First-principles data

GGA-PBEsol gives the band of the Si-H stretch of SiH bonded to three Si (one mode per cell) at the reacting site after the step SiH3* → SiH* + H2(g) (at two bonded surface atoms (Si-SiH3 and Si-H)) on Si(110) covered with hydrogen except at the reacting site (1.3 nm² cell) (remark: not checked against measurements; the product may have lower forms; rough, from few k-points) an IIR per cell (in-plane, x + y) of 62 km/mol. GGA-PBEsol predicts that the band of the C-H stretch of CH bonded to two C and Hf (5 modes per cell) at the reacting site before the step O-H* + O-Hf(C5H5)(NMe2)2* → (O)2Hf(C5H5)(NMe2)* + HNMe2 (earlier: HfCp(NMe2)3 binds at O-H and loses NMe2 as HNMe2) on OH-terminated amorphous SiO2 (4.1 OH nm⁻²) (1.5 nm² cell) (remark: not checked against measurements; one small patch, and a learned potential made the glass) has an integrated IR absorption intensity per cell, polarised along the surface normal of 1.4 km/mol. r²SCAN+rVV10 predicts that the band of the Si-N stretch of NH bonded to Hf and Si (mixed with the motion of the slab's own bonds; one mode per cell) at the reacting site after the step N-H* + Hf(MeCp)2Me(OMe) → N-Hf(MeCp)2(OMe)* + CH4 on NH2/NH-terminated β-Si3N4(0001) (6.0 NH2 nm⁻², 6.0 NH nm⁻²) (1.5 nm² cell) (remark: not checked against measurements; the product may have lower forms) has an integrated IR absorption intensity per cell, polarised along the surface normal of 120 km/mol. rev-vdW-DF2 predicts that the band of the O-H stretch of hydrogen-bonded OH bonded to two Al (the 3rd highest in wavenumber of 3 such; one mode per cell) at the reacting site after the step O-H* + SiMe3Cl → O-SiMe3* + HCl on α-Al2O3(0001) (hydroxylated, bridging OH: 15.3 nm⁻²) (1.4 nm² cell) (remark: not checked against measurements; the product may have lower forms) has an integrated IR absorption intensity per cell, polarised along the surface normal of 0.5 km/mol. r²SCAN+rVV10 predicts that the band of the bend of OH bonded to Hf (mixed with the bend of OH bonded to two Hf; the higher in wavenumber of 2 such; one mode per cell) on OH-terminated amorphous HfO2 (6.7 OH nm⁻²) (1.2 nm² cell) (remark: not checked against measurements; one small patch, and a learned potential made the glass) has an integrated IR absorption intensity per cell, polarised along the surface normal of 33 km/mol.